First-principles data

Zn2Pt3Mg3 [Immm], +0.5% biaxial strain in the (001) plane
functional: DFT-r2SCAN
density of states within about 0.2 eV of the Fermi level: 0.241 states/eV per atom
energy relative to the unstrained cell: 0.382 meV/atom
mean in-plane stress, positive in tension: 0.865 GPa

In4LiY5 [P4/mmm], +1.6% uniaxial strain along [100]
functional: DFT-PBEsol
volume: 25.2 Å³/atom

Ag5Ba [P6/mmm]
functional: PET-OMat-S (machine-learned potential)
formation energy: -0.18 eV/atom

AlIn2P2As [P3m1], -1.6% biaxial strain in the (0001) plane
functional: LAK
hole mass (harmonic mean over directions): 0.278 m_e

beta-molybdenum disilicide, +1.5% uniaxial strain along [0001]
functional: DFT-HSE06
mean transverse strain: -0.378 %

Nb4NaK3O12 [Im-3m], -3.6% biaxial strain in the (111) plane
functional: M11
calculated smallest direct gap: 8.338 eV

θ-alumina [C2/m], +1.12% shear strain between [100] and [010]
functional: mBEEF
remark: doubtful: the differences between the cells may be largely numerical noise or rounding
mean electron effective mass: 0.40 m_e

Hf2CrPt [P4/mmm]
functional: PBEsol+DMFT
largest lasting moment of a d shell in the paramagnet: 0.631 μB
largest instantaneous moment of a d shell: 2.003 μB
mass enhancement of the quasiparticles: 1.383